Simulation summary

Within DFT (r2SCAN), a sheet of Ba5SnO6 is found to have a hole effective mass mh* harmonically averaged over directions of 8.053 mₑ. CdSnMgO3 in No. 99 (at 4 GPa) was studied in PBE+D3(BJ), where its hole effective mass mh* harmonically averaged over directions equals 0.647 mₑ.